Computed values

Calculations on ordered PbZnSe0.5S0.5Te (Pm) (same cell size and shape as Pb2Sn2SeSTe2) with PET-MAD-S 1.6 (machine-learned potential) (remark: doubtful: a control may not isolate what it is meant to, or may not be quite as described; without LO-TO splitting) yield a top optical phonon of 316 cm⁻¹.